{"compound": "TaMoS₄", "space_group": "#187", "system": "P atom occupying a S lattice site (P_S) (next to 3 Mo), substitution level 1/16", "method": "vdW-DF-C09", "remark": "doubtful", "density of states N(E) averaged over approximately EF ± 0.4 eV [states/eV per atom]": 0.436}
{"compound": "orthorhombic SrCuO₂", "method": "PBE+D3(BJ)", "density of states N(E) averaged over approximately EF ± 0.4 eV [states/eV per atom]": 0.187}